Simulation summary

With DFT-HSE06, we obtain for 12.5 cat.% Y-doped monoclinic (P21/c) ZrO<sub>2</sub> with charge-compensating vacancies on 3.12% of the oxygen sites and the dopants filling consecutive cation planes perpendicular to the c axis of the polar phase (fully relaxed Zr<sub>28</sub>Y<sub>4</sub>O<sub>62</sub> supercell) (remark: not checked against measurements) a minimum pseudocubic lattice parameter of 5.190 Å, a median of the three pseudocubic lattice parameters of 5.224 Å and a longest pseudocubic lattice parameter of 5.346 Å.
With DFT (LDA), we obtain for gallium and niobium co-doped tetragonal-phase ZrO<sub>2</sub> (P42/nmc), at 6.25% and 6.25% of cation sites, respectively (zero pressure, one Zr<sub>28</sub>Ga<sub>2</sub>Nb<sub>2</sub>O<sub>64</sub> SQS) (remark: not checked against measurements) a minimum pseudocubic lattice parameter of 5.010 Å, a median of the three pseudocubic lattice parameters of 5.018 Å and a longest pseudocubic lattice parameter of 5.127 Å.
With r2SCAN+rVV10, we obtain for Ca-substituted polar orthorhombic ZrO<sub>2</sub> with Ca on 3.12% of cation sites and 1.56% of the O sites vacant to compensate it (in-plane cell vectors of the polar phase's (001) plane scaled by -1% biaxial strain, own orientation of lowest energy, one special quasi-random Zr<sub>31</sub>CaO<sub>63</sub> cell) (remark: not checked against measurements) a minimum pseudocubic lattice parameter of 5.014 Å, a median of the three pseudocubic lattice parameters of 5.137 Å and a longest pseudocubic lattice parameter of 5.220 Å.
Calculations on non-polar orthorhombic (Pbcn) Hf0.5Zr0.5O2 with W on 6.25% of the cation sites and compensating vacancies on 3.12% of the cation sites (stress-free, one quasi-random Zr15Hf14W2O64 cell) with DFT-PBEsol (remark: not checked against measurements) yield a minimum pseudocubic lattice parameter of 4.971 Å, a median of the three pseudocubic lattice parameters of 5.149 Å and a longest pseudocubic lattice parameter of 5.574 Å.
With DFT (LDA), we obtain for calcium-doped HfO<sub>2</sub>, antipolar orthorhombic phase (Pbca), 3.12% of cation sites doped, 1.56% of oxygen sites vacant as compensation (in-plane cell vectors of the polar phase's (001) plane scaled by -3% biaxial strain, own orientation of lowest energy, one special quasi-random Hf<sub>31</sub>CaO<sub>63</sub> cell) (remark: not checked against measurements) a minimum pseudocubic lattice parameter of 4.831 Å, a median of the three pseudocubic lattice parameters of 5.030 Å and a longest pseudocubic lattice parameter of 5.231 Å.
Calculations on non-polar orthorhombic (Pbcn) HfO2 with Zr on 25% of the cation sites, with the dopants filling adjacent cation planes in turn, normal to the polar phase's b axis (fully relaxed Hf<sub>24</sub>Zr<sub>8</sub>O<sub>64</sub> supercell) with DFT-PBEsol yield a minimum pseudocubic lattice parameter of 4.924 Å, a median of the three pseudocubic lattice parameters of 5.200 Å and a longest pseudocubic lattice parameter of 5.708 Å.
Calculations on antipolar orthorhombic (Pbca) ZrO2 with Ti on 6.25% of the cation sites (clamped to the polar phase's (111) plane at +3% biaxial strain, in its own lowest orientation, one quasi-random Zr30Ti2O64 cell) with DFT (LDA) (remark: not checked against measurements) yield a minimum pseudocubic lattice parameter of 5.040 Å, a median of the three pseudocubic lattice parameters of 5.071 Å and a longest pseudocubic lattice parameter of 5.259 Å.
With DFT-PBEsol, we obtain for the P42/nmc tetragonal modification of Hf<sub>0.75</sub>Zr<sub>0.25</sub>O<sub>2</sub> (zero pressure, one Hf<sub>24</sub>Zr<sub>8</sub>O<sub>64</sub> SQS) a minimum pseudocubic lattice parameter of 5.051 Å, a median of the three pseudocubic lattice parameters of 5.051 Å and a longest pseudocubic lattice parameter of 5.171 Å.
Calculations on O-deficient, Ca-doped monoclinic Hf<sub>0.5</sub>Zr<sub>0.5</sub>O<sub>2</sub> (P21/c), 6.25% of cation sites holding Ca and 3.12% of O sites empty for charge neutrality (in-plane cell vectors of the polar phase's (001) plane scaled by +2% biaxial strain, own orientation of lowest energy, one special quasi-random Hf<sub>15</sub>Zr<sub>15</sub>Ca<sub>2</sub>O<sub>62</sub> cell) with r2SCAN+rVV10 (remark: not checked against measurements) yield a minimum pseudocubic lattice parameter of 5.146 Å, a median of the three pseudocubic lattice parameters of 5.153 Å and a longest pseudocubic lattice parameter of 5.362 Å.
Calculations on polar orthorhombic (Pca21) ZrO2 with Sr on 3.12% of the cation sites and compensating vacancies on 1.56% of the O sites (clamped to the polar phase's (001) plane at +2% biaxial strain, in its own lowest orientation, one quasi-random Zr31SrO63 cell) with DFT-r2SCAN (remark: not checked against measurements) yield a minimum pseudocubic lattice parameter of 5.025 Å, a median of the three pseudocubic lattice parameters of 5.179 Å and a longest pseudocubic lattice parameter of 5.403 Å.
Calculations on Zn-doped tetragonal (P42/nmc) Hf<sub>0.5</sub>Zr<sub>0.5</sub>O<sub>2</sub> with Zn on 3.12% of cation sites and compensating vacancies on 1.56% of O sites (in-plane cell vectors of the polar phase's (001) plane scaled by -2% biaxial strain, own orientation of lowest energy, one special quasi-random Zr<sub>16</sub>Hf<sub>15</sub>ZnO<sub>63</sub> cell) with DFT (LDA) (remark: not checked against measurements) yield a minimum pseudocubic lattice parameter of 4.895 Å, a median of the three pseudocubic lattice parameters of 5.086 Å and a longest pseudocubic lattice parameter of 5.119 Å.
With DFT-r2SCAN, we obtain for tetragonal (P42/nmc) ZrO2 with Al on 3.12% of the cation sites, Ga on 3.12% of the cation sites and compensating vacancies on 1.56% of the O sites (stress-free, one quasi-random Zr30AlGaO63 cell) (remark: not checked against measurements) a minimum pseudocubic lattice parameter of 5.079 Å, a median of the three pseudocubic lattice parameters of 5.079 Å and a longest pseudocubic lattice parameter of 5.219 Å.
Calculations on antipolar Pbca-ZrO<sub>2</sub> with 3.12% of the host cations replaced by lutetium and 3.12% by niobium (zero pressure, one Zr<sub>30</sub>LuNbO<sub>64</sub> SQS) with DFT (LDA) (remark: not checked against measurements) yield a minimum pseudocubic lattice parameter of 4.985 Å, a median of the three pseudocubic lattice parameters of 5.031 Å and a longest pseudocubic lattice parameter of 5.210 Å.
Calculations on monoclinic Hf<sub>0.5</sub>Zr<sub>0.5</sub>O<sub>2</sub>, space group P21/c, with Si substituted on 6.25% of the cation sublattice (in-plane cell vectors of the polar phase's (001) plane scaled by +1% biaxial strain, own orientation of lowest energy, one special quasi-random Hf<sub>15</sub>Zr<sub>15</sub>Si<sub>2</sub>O<sub>64</sub> cell) with DFT (LDA) (remark: not checked against measurements) yield a minimum pseudocubic lattice parameter of 5.029 Å, a median of the three pseudocubic lattice parameters of 5.098 Å and a longest pseudocubic lattice parameter of 5.279 Å.
With DFT-r2SCAN, we obtain for yttrium and cerium co-doped monoclinic ZrO<sub>2</sub> (P21/c) on 12.5% and 6.25% of cation sites respectively, with 3.12% of O sites vacant for charge compensation (zero pressure, one Zr<sub>26</sub>Y<sub>4</sub>Ce<sub>2</sub>O<sub>62</sub> SQS) a minimum pseudocubic lattice parameter of 5.234 Å, a median of the three pseudocubic lattice parameters of 5.241 Å and a longest pseudocubic lattice parameter of 5.398 Å.
With DFT (LDA), we obtain for gadolinium-doped ZrO<sub>2</sub>, antipolar orthorhombic phase (Pbca), 6.25% of cation sites doped, 1.56% of oxygen sites vacant as compensation (in-plane cell vectors of the polar phase's (001) plane scaled by 0% biaxial strain, own orientation of lowest energy, one special quasi-random Zr<sub>30</sub>Gd<sub>2</sub>O<sub>63</sub> cell) (remark: not checked against measurements) a minimum pseudocubic lattice parameter of 5.018 Å, a median of the three pseudocubic lattice parameters of 5.043 Å and a longest pseudocubic lattice parameter of 5.216 Å.
Calculations on tetragonal (P42/nmc) Hf0.5Zr0.5O2 with Al on 6.25% of the cation sites, Si on 3.12% of the cation sites and compensating vacancies on 1.56% of the O sites (stress-free, one quasi-random Zr15Hf14Al2SiO63 cell) with DFT (LDA) (remark: not checked against measurements; the tetragonal cell is distorted, and is tetragonal only on average) yield a minimum pseudocubic lattice parameter of 4.996 Å, a median of the three pseudocubic lattice parameters of 5.019 Å and a longest pseudocubic lattice parameter of 5.131 Å.
With DFT-HSE06, we obtain for Dy-doped tetragonal (P42/nmc) ZrO<sub>2</sub> with Dy on 18.8% of cation sites and compensating vacancies on 4.69% of O sites (zero pressure, one Zr<sub>26</sub>Dy<sub>6</sub>O<sub>61</sub> SQS) (remark: not checked against measurements; the tetragonal cell is distorted, and is tetragonal only on average; nearer to cubic than to tetragonal) a minimum pseudocubic lattice parameter of 5.147 Å, a median of the three pseudocubic lattice parameters of 5.153 Å and a longest pseudocubic lattice parameter of 5.154 Å.
Calculations on non-polar orthorhombic (Pbcn) HfO2 with uncompensated vacancies on 3.12% of the O sites (coherent with the polar phase's (001) plane at 0% biaxial strain, in its own energetically preferred orientation, Hf<sub>32</sub>O<sub>62</sub> simulation cell) with DFT-PBEsol (remark: not checked against measurements) yield a minimum pseudocubic lattice parameter of 5.014 Å, a median of the three pseudocubic lattice parameters of 5.227 Å and a longest pseudocubic lattice parameter of 5.590 Å.
With r2SCAN+rVV10, we obtain for the non-polar Pbcn phase of Hf<sub>0.5</sub>Zr<sub>0.5</sub>O<sub>2</sub> with 12.5% of the cations replaced by Y and 12.5% by Ta (zero pressure, one Hf<sub>12</sub>Zr<sub>12</sub>Y<sub>4</sub>Ta<sub>4</sub>O<sub>64</sub> SQS) (remark: not checked against measurements) a minimum pseudocubic lattice parameter of 4.983 Å, a median of the three pseudocubic lattice parameters of 5.209 Å and a longest pseudocubic lattice parameter of 5.676 Å.
With DFT-PBEsol, we obtain for non-polar orthorhombic (Pbcn) HfO2 with Si on 6.25% of the cation sites, with the dopants filling adjacent cation planes in turn, normal to the polar phase's b axis (stress-free, Hf30Si2O64 cell) (remark: not checked against measurements) a minimum pseudocubic lattice parameter of 4.868 Å, a median of the three pseudocubic lattice parameters of 5.144 Å and a longest pseudocubic lattice parameter of 5.656 Å.
With DFT (LDA), we obtain for tetragonal (P42/nmc) Hf0.5Zr0.5O2 with Ti on 37.5% of the cation sites (stress-free, one quasi-random Ti12Hf10Zr10O64 cell) (remark: not checked against measurements; the tetragonal cell is distorted, and is tetragonal only on average) a minimum pseudocubic lattice parameter of 4.907 Å, a median of the three pseudocubic lattice parameters of 4.954 Å and a longest pseudocubic lattice parameter of 5.163 Å.
Calculations on the antipolar Pbca phase of ZrO<sub>2</sub> with 3.12% of the cations replaced by Gd, another 3.12% by Sc and 1.56% of the O atoms removed for charge compensation (zero pressure, one Zr<sub>30</sub>GdScO<sub>63</sub> SQS) with DFT-r2SCAN (remark: not checked against measurements) yield a minimum pseudocubic lattice parameter of 5.053 Å, a median of the three pseudocubic lattice parameters of 5.118 Å and a longest pseudocubic lattice parameter of 5.273 Å.
With DFT-r2SCAN, we obtain for monoclinic (P21/c) ZrO2 with Mg on 6.25% of the cation sites and compensating vacancies on 3.12% of the O sites (stress-free, one quasi-random Zr30Mg2O62 cell) (remark: not checked against measurements) a minimum pseudocubic lattice parameter of 5.158 Å, a median of the three pseudocubic lattice parameters of 5.192 Å and a longest pseudocubic lattice parameter of 5.326 Å.